Simulation summary

Q: What does transition-state theory on r2SCAN+rVV10 give for the reaction SiHCl3(g) → SiHCl2* + Cl* (dissociative adsorption) at two neighbouring atoms of a step's edge (bare Si and bare Si) on otherwise H-covered Si(001)-2×1 with unrebonded SB steps (4.73 nm² cell) (remark: this method missed its lab check on barriers; a higher saddle may lie on the way; a spin crossing wasn't calculated)?
A: The log10 of the rate constant in s⁻¹ from the adsorbed state at 800 °C is 8.8 and the log10 of the rate constant in s⁻¹ from the adsorbed state at 1000 °C is 9.3.

Q: What does transition-state theory on ωB97M-V//r2SCAN+rVV10 with a CCSD(T) cluster correction give for the etch step (*O)2Si(OH)2 + HF(g) + H2O(g) → (*O)SiF(OH)2 + *OH + H2O(g) (HF breaking the Si-O back bond, with H2O as the proton's relay) on hydroxylated α-quartz SiO2(0001) surface with a geminal silanol density of 9.7 OH/nm² (lateral cell area of 1.44 nm²) (remark: r2SCAN+rVV10 missed its lab check on barriers; the products lie above the transition state)?
A: The log10 of the rate constant (s⁻¹) from the adsorbed state at 25 °C is -15.0, the log10 of the rate constant (s⁻¹) from the adsorbed state at 250 °C is -3.8 and the log10 of the rate constant (s⁻¹) from the adsorbed state at 600 °C is 2.2.